Simulation summary

BEEF-vdW on rev-vdW-DF2 geometries run on bare Rh(111), ordered monolayer of the phosphonic acid C11H25O3P (R-PO(OH)2 → RPO3H* + ½ H2, R = undecyl), 3.22 molecules per nm², 1 per cell (remark: this kind of calculation missed its lab check; such changes were mostly too negative) finished: change in work function after coating (Δφ) = -1.13 eV
rev-vdW-DF2 run on clean GaN(10-10) surface, ordered monolayer of the phosphonic acid C11H25O4P (R-PO(OH)2 → RPO3H* + H*, R = 11-hydroxyundecyl, H* on a surface anion), 3.04 molecules per nm², 1 per cell (remark: this kind of calculation missed its lab check; such changes were mostly too negative; protons moved, so the layer isn't quite the equation's product) finished: Φ_coated − Φ_uncoated (step in E_vac at zero band bending) = 0.58 eV